Computed values

When the (10-11) surface of BaAgAs (P63/mmc) is calculated with r2SCAN, the surface energy is 0.70 J/m2.

We ran r2SCAN on the (211) surface of Heusler Ni2ZrIn (Fm-3m) (no spin) and found that its surface energy is 1.87 J/m2.

When CaNiGe₂(100) (Cmcm, orthorhombic) (NM calculation) is calculated with PBEsol, the surface energy is 1.10 J/m2.

When Sr₃AgZr₄(AsO₄)₈(111) (P1, triclinic) is calculated with r2SCAN, the surface energy is 0.51 J/m2.

When the (001) surface of HoCoC (P42/mmc) is calculated with r2SCAN, the surface energy is 1.98 J/m2.

We ran r2SCAN on Mg₈GaSb₇F₄₀(111) (P1, triclinic) and found that its surface energy is 0.43 J/m2.

We ran r2SCAN+rVV10 on the (103) surface of ThMo2Ge2C (P4/mmm) and found that its surface energy is 1.92 J/m2.

We ran r2SCAN on Ba₂₄Sr₁₁CrO₃₆(101) (Pm, monoclinic) and found that its surface energy is 0.43 J/m2.

When Sr₅ZrTi₄O₁₅(01-15) (R-3m, rhombohedral) is calculated with r2SCAN, the surface energy is 1.21 J/m2.

When Bi₂Os₂O₇ pyrochlore(100) is calculated with PBEsol, the surface energy is 0.90 J/m2.

We ran r2SCAN on SrAcAl(10-12) (P6₃/mmc, hexagonal) and found that its surface energy is 0.71 J/m2.

We ran r2SCAN on MgZr₂Ag(001) (P4mm, tetragonal) and found that its surface energy is 1.09 J/m2.

When alpha-bismuth orthoniobate(121) is calculated with r2SCAN+rVV10, the surface energy is 0.90 J/m2.

When manganese mononitride(331) (F-43m, cubic) is calculated with r2SCAN, the surface energy is 1.32 J/m2.

When Li₂Au₄In₃(11-3) (C2/m, monoclinic) is calculated with r2SCAN, the surface energy is 0.58 J/m2.

When the (001) surface of Ni2O(PO4) (Pnma) is calculated with r2SCAN, the surface energy is 0.90 J/m2.

We ran r2SCAN on MgZn₄O₅(10-10) (P3m1, trigonal) and found that its surface energy is 1.20 J/m2.

We ran r2SCAN on MgAlCrS₄(211) (Imma, orthorhombic) (remark: may be polar) and found that its surface energy is 0.80 J/m2.

We ran r2SCAN on Ni₃CdN(310) (Pm-3m, cubic) (NM calculation) and found that its surface energy is 1.66 J/m2.

We ran r2SCAN on MnPd₃Cu₄(211) (Im-3m, cubic) and found that its surface energy is 1.67 J/m2.

We ran r2SCAN on Ta₂Au(100) (P4₂/mnm, tetragonal) and found that its surface energy is 2.45 J/m2.

We ran r2SCAN on LaRhS₃(103) (Pnma, orthorhombic) and found that its surface energy is 0.95 J/m2.

We ran r2SCAN on Nb₇Ni₆ μ phase(01-12) and found that its surface energy is 2.59 J/m2.

When BaTaS₃(10-10) (P6₃/mmc, hexagonal) is calculated with r2SCAN+rVV10, the surface energy is 0.44 J/m2.

We ran r2SCAN on LaPd₃Pt₂(001) (Cmmm, orthorhombic) and found that its surface energy is 1.64 J/m2.

We ran r2SCAN on NiIr₂(011) (Immm, orthorhombic) (NM calculation) and found that its surface energy is 2.76 J/m2.

We ran r2SCAN+rVV10 on tetragonal dizinc titanate(001) and found that its surface energy is 1.28 J/m2.

We ran r2SCAN on the (101) surface of LaCuOS (P4/nmm) and found that its surface energy is 0.78 J/m2.

We ran r2SCAN on the (010) surface of BaDyCuTe3 (Cmcm) and found that its surface energy is 0.47 J/m2.

When AcCu₂Zn₉(211) (I4₁/amd, tetragonal) is calculated with r2SCAN, the surface energy is 1.32 J/m2.

When TlCu₁₆B₁₅Se₃₂(100) (I-4, tetragonal) is calculated with r2SCAN, the surface energy is 1.22 J/m2.

We ran r2SCAN+rVV10 on the (01-12) surface of 1T-GeTe2 (P-3m1) and found that its surface energy is 0.18 J/m2.